Computed values

compound & space group & case & functional & remark & result & experimental value \\
\hline
BaSrTi2O6 (BST50) & #25 & - & r2SCAN & - & optical dielectric constant 5.40; frequency of the lowest-lying optic mode at the zone centre 95 cm^-1; top of the phonon spectrum at Γ with the LO–TO correction applied 779 cm^-1; mean infrared-active phonon frequency 123 cm^-1 & Ba0.5Sr0.5TiO3 (alloy, Pm-3m): electronic permittivity 5.48 (298 K, square of refractive index, film deposited at 50% OMR, refractive index squared) \\
Ba2BN2Cl & #166 & - & r2SCAN+rVV10 & - & volume per atom 24.0 Å³ per atom & - \\
SrSnO3 (strontium stannate) & #74 & - & r2SCAN & - & total magnetic moment per atom 0.00 μB/atom & - \\
BiThO3(IO3) & Pca21 & - & HSE06 & - & theoretical minimum vertical gap between the valence and conduction bands 3.85 eV & - \\
SrZnAl & #62 & - & r2SCAN & - & volume per atom 24.2 Å³ per atom & - \\
KTaO3 (KTO) & #221 & - & r2SCAN+rVV10 & - & D_calc 7.05 g/cm^3; cohesive energy of the solid 6.55 eV atom⁻¹ & density 7.012 g/cm³ (cubic perovskite) \\
K4HgAs2 & #166 & - & HSE06 & - & theoretical bandgap energy 1.42 eV & - \\
CaHfMoH6 & #216 & - & r2SCAN & - & volume per atom 9.2 Å³ per atom & - \\
Sn2SeI2 & #166 & - & HSE06 & - & theoretical minimum vertical gap between the valence and conduction bands 1.11 eV & - \\
CuPtTe3 & #160 & - & PBE & - & enthalpy of formation -0.23 eV atom⁻¹ & - \\
HfPd & #221 & - & r2SCAN & - & D_calc 13.12 g/cm^3; energy relative to competing phases 87 meV atom⁻¹; cohesive energy of the solid 5.87 eV atom⁻¹; D(EF) 0.83 per eV per atom & - \\
SrGaSnH & P3m1 & - & HSE06 & - & theoretical bandgap energy 0.90 eV & - \\
LiSrBi & #129 & - & HSE06 & - & theoretical bandgap energy 1.18 eV & - \\
kyawthuite (bismuth antimonate) & - & - & HSE06 & - & theoretical bandgap energy 4.29 eV & - \\
VO2(ClO2) & #4 & - & r2SCAN+rVV10 & - & static k value 9.4 & - \\
NaLi2Cl3 & Cmc21 & - & HSE06 & - & theoretical minimum vertical gap between the valence and conduction bands 6.65 eV & - \\
NaLaNb4O12 & Pmm2 & - & r2SCAN & - & D_calc 5.01 g/cm^3; cohesive energy of the solid 6.63 eV atom⁻¹ & - \\
NaRh3Ga2 & #191 & - & r2SCAN & - & enthalpy of formation -0.33 eV atom⁻¹ & - \\
HfTiB4 & #191 & - & phonons alone in PBEsol, at 300 K & - & electron mean free path at 300 K 42.6 nm & - \\
YSbO4 & #13 & - & a calculation of effective masses (r2SCAN on HSE06's structure, without spin-orbit coupling) & - & effective hole mass mh* along the direction of smallest mass 2.29 m₀; effective hole mass mh* along the direction of largest mass 5.48 m₀; separation ΔE between the top valence band and the next lower band at the hole band edge 0.11 eV; minimum CB to CB+1 separation ΔE_min around the CBM 1.97 eV; minimum VB1–VB2 splitting over states near the VBM 0.00 eV; energy separation between the CBM and the opposite-spin conduction band edge 0.00 eV & - \\
cubic sodium thioantimonate & - & - & r2SCAN+rVV10 & - & D_calc 2.94 g/cm^3; energy relative to competing phases -15 meV atom⁻¹; cohesive energy of the solid 3.25 eV atom⁻¹ & - \\
CsCu2S2 & #139 & element: Cu & r2SCAN, harmonic & - & one-dimensional root-mean-square displacement of copper at 298 K from r2SCAN 0.120 angstrom & - \\
ThBeSi & P63/mmc & - & r2SCAN+rVV10 & - & D_calc 7.86 g/cm^3; energy relative to competing phases -123 meV atom⁻¹; cohesive energy of the solid 5.71 eV atom⁻¹; D(EF) 0.18 per eV per atom & - \\
Sr3TiBi5 & P63/mcm & - & r2SCAN+rVV10 & the magnetic order is undecided & total magnetic moment per atom 0.00 μB/atom & - \\